| crystal | symmetry | case | method | remark | volume [Å³ per atom] |
|---|---|---|---|---|---|
| CsInRuH6 | P312 | - | r2SCAN meta-GGA | - | 14.6 |
| AgSn2 | Fm-3m | +1.6% biaxial strain in the (111) plane | vdW-DF | - | 28.5 |
| Zr6CSb | R-3 | - | r2SCAN meta-GGA | - | 21.0 |
| Cs4Au4Se2TeS | Imm2 | - | DFT-LDA | doubtful: it relaxed to a cell whose proportions differ from the given one's by over 8% | 32.4 |